{"compound": "B1 Eu1 Pd3", "space_group": "Pm-3m", "method": "r2SCAN", "optical reflectivity R at 450 nm [%]": 43, "optical reflectivity R at 550 nm [%]": 55, "optical reflectivity R at 633 nm [%]": 46, "optical reflectivity R at 650 nm [%]": 44}
{"compound": "Ba2 F1 Ga1 O3", "space_group": "P4/nmm", "method": "r²SCAN+SOC", "valence-band spin splitting [meV]": 0.00, "valence-band spin-splitting strength αv [eV Å]": 0.00, "spin splitting of the conduction band [meV]": 0.00, "conduction-band spin-splitting constant α [eV Å]": 0.00}